DFT results

| formula | space group | functional | remark | result |
|---|---|---|---|---|
| ZnAsSe | P3̄m1, no. 164 | PET-MAD-S 1.6 (machine-learned potential) | - | C11 92.79 GPa; C12 38.31 GPa; C13 12.37 GPa; C33 42.51 GPa; C44 -1.75 GPa |
| AlLa3Y2 | P4/mmm | SevenNet-0 (machine-learned potential) | - | C11 33.33 GPa; C12 36.07 GPa; C13 33.82 GPa; C33 40.34 GPa; C44 5.12 GPa |
| LaAgZnSb2 | P3m1 | SOGGA | doubtful: the cell is unstable against strain in DFT | C11 106.9 GPa; C12 48.71 GPa; C13 45.54 GPa; C33 93.82 GPa; C44 -44.25 GPa |
| PdRhIn₂ intermetallic | Fm3̄m, no. 225 | PET-OMat-S (machine-learned potential) | - | C11 118.8 GPa; C12 125.0 GPa; C44 55.52 GPa |